amorphous InGaZnO4 of low density (5.24 g/cm³), O atom (bonded to 3 Ga; 3.21 Å from the defect) at interstitial H (charge +1; as a hydroxyl; nearest metals Ga at 2.3 Å, Zn at 2.5 Å, In at 2.6 Å, Ga at 2.8 Å and Zn at 3.4 Å) by r²SCAN (remark: not checked against measurements; a learned potential made the glass; includes a lasting rearrangement of the glass; without the cell's charged background, about 0.2 eV higher per unit of positive charge; with the core hole its sign may differ) → O 1s XPS binding energy shift (initial-state approximation) referenced to the mean of all O sites in the defect-free film 0.36 eV, ΔE_B(O 1s, initial state) with respect to the same site in the defect-free cell 0.07 eV